Calculated properties

## intermetallic CoPtPdCu (P4mm, tetragonal), FM configuration
LDA (VWN) results
DOS within ~0.4 eV of EF: 0.911 states/eV per atom
spin polarization P close to the Fermi level: -45.44 %
largest local spin magnetic moment μ_spin: 1.923 μ_B